Simulation summary

HSE06 on r2SCAN geometries gives an O atom (bonded to 4 In; 3.61 Å from the defect) at interstitial H (charge -1; as H on metal; nearest metals In at 1.8 Å, In at 2.0 Å, Ga at 3.3 Å, Ga at 3.4 Å and Ga at 3.5 Å) in a-InGaO (In:Ga = 3:1) (remark: such values missed their lab check; a learned potential made the glass; usually not the lowest form at this charge; includes a lasting rearrangement of the glass) a ¹⁷O quadrupole coupling constant (C_Q) of 1.82 MHz.
LAK on r2SCAN geometries predicts that an O atom (bonded to 2 In, 1 Ga and 1 Zn; 3.50 Å from the defect) at interstitial H (charge -1; as a hydroxyl; nearest metals Zn at 2.2 Å, Zn at 2.3 Å, In at 2.5 Å, In at 2.6 Å and In at 2.7 Å) in amorphous InGaZnO4 (cooled at 270 K/ps) (remark: such values missed their lab check; a learned potential made the glass; metals trap two of the electrons, and in HSE06 such forms are almost never as stable as charge +1; includes a lasting rearrangement of the glass) has a ¹⁷O quadrupole coupling constant (C_Q) of 3.47 MHz.
LAK on r2SCAN geometries gives an O atom (bonded to 3 In and 1 Zn; 2.99 Å from the defect) at interstitial H (charge -1; as H on metal; nearest metals In at 1.9 Å, In at 2.1 Å, In at 2.9 Å, In at 3.0 Å and Zn at 3.4 Å) in In-Ga-Zn oxide (amorphous, 4:1:1 metal atomic ratio) (remark: such values missed their lab check; a learned potential made the glass; usually not the lowest form at this charge) a ¹⁷O quadrupole coupling constant (C_Q) of 2.30 MHz.
HSE06 on r2SCAN geometries predicts that an O atom (bonded to 2 In and 2 Zn; 3.91 Å from the defect) at an O vacancy holding one H (charge -1; as H on metal; the missing O was bonded to 2 In and 2 Ga; nearest metals In at 1.5 Å, Zn at 1.7 Å, In at 2.3 Å, Ga at 2.8 Å and Ga at 3.7 Å) in amorphous In-Ga-Zn oxide (In:Ga:Zn = 4:2:3) (remark: such values missed their lab check; a learned potential made the glass; metals trap two of the electrons, and in HSE06 such forms are almost never as stable as charge +1) has a ¹⁷O quadrupole coupling constant (C_Q) of 2.74 MHz.
LAK on r2SCAN geometries gives an O atom (bonded to 4 Ga; 3.31 Å from the defect) at interstitial H (charge -1; as H on metal; nearest metals Ga at 1.6 Å, Ga at 2.8 Å, Ga at 2.9 Å, Ga at 3.0 Å and Ga at 3.2 Å) in amorphous Ga2O3 (remark: such values missed their lab check; a learned potential made the glass; usually not the lowest form at this charge) a ¹⁷O quadrupole coupling constant (C_Q) of 2.50 MHz.
DFT (r2SCAN) gives an O atom (bonded to 4 Zn; 2.69 Å from the defect) at an O vacancy holding one H (charge +1; as H on metal; the missing O was bonded to 1 In and 3 Zn; nearest metals Zn at 1.7 Å, In at 2.1 Å, Zn at 2.2 Å, Zn at 2.5 Å and Zn at 3.1 Å) in a-InZnO (In:Zn = 1:3) (remark: such values missed their lab check; a learned potential made the glass) a ¹⁷O quadrupole coupling constant (C_Q) of 1.46 MHz and a η$_Q$ of 0.32.
DFT (r2SCAN) predicts that an O atom (of a hydroxyl; neighbours Ga at 1.92 Å (which has 4 O), Zn at 2.04 Å (4 O), In at 2.47 Å (6 O); H at 1.002 Å; 1.0 Å from the defect) at interstitial H (charge +1; as a hydroxyl; nearest metals Zn at 2.2 Å, Ga at 2.4 Å, In at 2.5 Å, In at 2.8 Å and In at 2.9 Å) in amorphous In-Ga-Zn oxide (In:Ga:Zn = 5:1:3) (remark: such values missed their lab check; a learned potential made the glass) has a ¹⁷O quadrupole coupling constant (C_Q) of -4.14 MHz and a η$_Q$ of 0.67.
DFT (r2SCAN) predicts that an O atom (neighbours Ga at 1.84 Å (which has 3 O), Zn at 1.98 Å (4 O), Zn at 2.01 Å (4 O), Zn at 2.26 Å (5 O); 2.86 Å from the defect) at an O vacancy (charge 0; the missing O was bonded to 2 Ga and 1 Zn; nearest metals Ga at 1.4 Å, Ga at 1.6 Å, Zn at 1.7 Å, Zn at 3.3 Å and Zn at 3.4 Å) in amorphous Ga-Zn oxide (Ga:Zn = 1:5) (remark: such values missed their lab check; a learned potential made the glass) has a ¹⁷O quadrupole coupling constant (C_Q) of 3.55 MHz and a η$_Q$ of 0.21.
HSE06 on r2SCAN geometries gives an O atom (bonded to 2 Ga and 1 Zn; to 1 In, 2 Ga and 1 Zn without the defect; 3.34 Å from the defect) at interstitial H (charge +1; as a hydroxyl; nearest metals Ga at 2.4 Å, Ga at 2.4 Å, In at 2.9 Å, In at 3.1 Å and Ga at 3.1 Å) in In-Ga-Zn oxide (amorphous, 2:2:1 metal atomic ratio) (remark: such values missed their lab check; a learned potential made the glass) a ¹⁷O quadrupole coupling constant (C_Q) of 4.59 MHz.
DFT (r2SCAN) predicts that an O atom (bonded to 1 In, 1 Ga and 1 Zn; 2.91 Å from the defect) at interstitial H (charge -1; as H on metal; nearest metals Zn at 1.7 Å, Zn at 2.1 Å, Ga at 2.5 Å, In at 3.2 Å and Zn at 3.4 Å) in amorphous In-Ga-Zn oxide (In:Ga:Zn = 1:3:2) (remark: such values missed their lab check; a learned potential made the glass; usually not the lowest form at this charge) has a ¹⁷O quadrupole coupling constant (C_Q) of 5.56 MHz and a η$_Q$ of 0.04.
LAK on r2SCAN geometries gives an O atom (bonded to 2 In and 1 Zn; 3.13 Å from the defect) at interstitial H (charge -1; as H on metal; nearest metals Zn at 1.6 Å, Zn at 1.7 Å, In at 2.7 Å, In at 3.4 Å and Ga at 3.6 Å) in In-Ga-Zn oxide (amorphous, 5:1:6 metal atomic ratio) (remark: such values missed their lab check; a learned potential made the glass; usually not the lowest form at this charge; includes a lasting rearrangement of the glass) a ¹⁷O quadrupole coupling constant (C_Q) of 3.69 MHz.
HSE06 on r2SCAN geometries gives an O atom (bonded to 4 Zn; 3.19 Å from the defect) at an O vacancy (charge +2; the missing O was bonded to 4 Zn; nearest metals Zn at 1.9 Å, Zn at 2.0 Å, Zn at 2.1 Å, Zn at 2.5 Å and Zn at 2.9 Å) in a-InZnO (In:Zn = 1:5) (remark: such values missed their lab check; a learned potential made the glass) a ¹⁷O quadrupole coupling constant (C_Q) of -3.24 MHz.
HSE06 on r2SCAN geometries gives an O atom (bonded to 2 In and 1 Ga; 3.74 Å from the defect) at interstitial H (charge -1; as H on metal; nearest metals Zn at 1.8 Å, In at 1.9 Å, In at 2.8 Å, Zn at 3.1 Å and Ga at 3.3 Å) in In-Ga-Zn oxide (amorphous, 3:1:2 metal atomic ratio) (remark: such values missed their lab check; a learned potential made the glass; usually not the lowest form at this charge) a ¹⁷O quadrupole coupling constant (C_Q) of 5.34 MHz.
DFT (r2SCAN) gives an O atom (bonded to 2 In and 1 Ga; 1.67 Å from the defect) at an O vacancy holding two H (charge +2; as one H on metal and a hydroxyl; the missing O was bonded to 1 In and 3 Ga; nearest metals Ga at 1.9 Å, Ga at 2.2 Å, Ga at 2.3 Å, In at 2.5 Å and Ga at 3.6 Å) in a-InGaO (In:Ga = 1:5) (remark: such values missed their lab check; a learned potential made the glass) a ¹⁷O quadrupole coupling constant (C_Q) of 4.11 MHz and a η$_Q$ of 0.65.
HSE06 on r2SCAN geometries predicts that an O atom (bonded to 1 In, 1 Ga and 1 Zn; 3.06 Å from the defect) at an O vacancy (charge +2; the missing O was bonded to 3 Ga; nearest metals Ga at 2.0 Å, Ga at 2.1 Å, Ga at 2.2 Å, Ga at 2.9 Å and Ga at 3.5 Å) in In-Ga-Zn oxide (amorphous, 1:4:1 metal atomic ratio) (remark: such values missed their lab check; a learned potential made the glass; includes a lasting rearrangement of the glass) has a ¹⁷O quadrupole coupling constant (C_Q) of 4.73 MHz.
r2SCAN with semicore states predicts that an O atom (bonded to 1 In, 1 Ga and 2 Zn at 1.90 to 2.19 Å) in amorphous In-Ga-Zn oxide (In:Ga:Zn = 1:3:6) (defect-free, quenched sample 1) (remark: such values missed their lab check; a learned potential made the glass) has a ¹⁷O quadrupole coupling constant (C_Q) of 1.58 MHz.